Simulation summary

Cs2Li2HfO4 [C2/m] (temperature: 300) was studied in HSE06, where its phonon thermal conductivity along c at room temperature from Boltzmann transport calculations with the HSE06 hybrid functional equals 0.69 W/(m·K).

Li3Rh [Pnma] was studied in r2SCAN, where its formation energy from the elements equals -0.08 eV/atom.

Within G₀W₀@r2SCAN, Ge3Si3As [Pnma] (start: r²SCAN) is found to have an inelastic lifetime τ of 2 eV electrons in the G0W0 approximation of 4.9 fs, a G0W0 electron inelastic mean free path at 2 eV of 2.6 nm, a G0W0 hole lifetime at 2 eV of 20.7 fs, a hole IMFP at 2 eV (G0W0) of 11.5 nm and a G0W0 electron inelastic mean free path at 5 eV of 1.4 nm.

Within r2SCAN, Mg3WN4 [Pmn21] is found to have a maximum thickness-extensional electromechanical coupling k_t² of 10.9 %, a maximum longitudinal piezoelectric strain coefficient of 14.3 pC/N, a piezoelectric coefficient e_33 along the direction of its maximum of 1.32 C m⁻², a maximum effective transverse piezoelectric coefficient e31,f of 1.26 C m⁻², a maximum longitudinal piezoelectric voltage coefficient of 127.6 mV m/N and a highest thin-film figure of merit for energy harvesting (e31,f²/ε) of 16.1 GPa.

Within r2SCAN+rVV10, the (01-12) surface of ScIn5O8 [R-3m] (remark: may be polar) is found to have a surface energy σ of 1.00 J m-2.

Within r2SCAN+rVV10, Si3C4 [Pbam] is found to have a reflectance difference between polarizations at 1064 nm of 50 points.

Zn2GeS2 [Imm2] was studied in r2SCAN, where its net magnetic moment μ equals 0.00 μB per atom.

Within r2SCAN+U, BaMoO3 [P4/mmm] is found to have a net magnetic moment μ of 0.00 μB per atom.

Ta7Mo2Ga3 [P42/mmc] was studied in r2SCAN, where its bulk modulus K equals 199 GPa.

Within r2SCAN, Ba7Ca2Mn5O20 [R-3m] is found to have a bulk modulus K of 96 GPa.

HfTa6Mo5 [P4/mmm] was studied in r2SCAN, where its phonon-limited resistivity at room temperature along the most conductive direction (r2SCAN) equals 15.05 μΩ cm, its ratio of the largest to the smallest principal resistivity calculated with r2SCAN equals 3.07, its phonon-limited resistivity at 77 K from the Ziman formula (r2SCAN) equals 3.31 μΩ cm, its r2SCAN relative temperature coefficient of the electron-phonon resistivity, d(ln ρ)/dT, at room temperature equals 0.356 % per K, its Drude momentum relaxation time at room temperature calculated with r²SCAN equals 7.9 fs and its plasma energy ħω_p (r2SCAN) equals 5.65 eV.

Mo4Te5Se3 [R3m] (carriers: holes, per-atom: 0.1) was studied in r2SCAN, where its superconducting critical temperature T_c at a hole concentration of 0.1 per atom in r2SCAN equals 6.8 K, its anisotropic T_c at a doping of 0.1 holes per atom (r2SCAN) equals 7.9 K, its EPC constant λ at a p-type doping level of 0.1 holes/atom (r2SCAN) equals 0.82 and its logarithmic average phonon frequency ω_log at 0.1 holes per atom in r2SCAN equals 12.4 meV.